Computed values

With DFT (r2SCAN), we obtain for Cu4SSe2Te (I-4) a calculated band-gap energy (incl. SOC) of 0.00 eV.
With DFT (r2SCAN), we obtain for IrPd2V (Amm2) a calculated band-gap energy (incl. SOC) of 0.00 eV.
Calculations on Sc4Se2SiTe (P2/m) with hybrid DFT (HSE06) yield a calculated band-gap energy (incl. SOC) of 0.00 eV.
With hybrid DFT (HSE06), we obtain for Ag2Te3 (Fdd2) a calculated band-gap energy (incl. SOC) of 0.00 eV.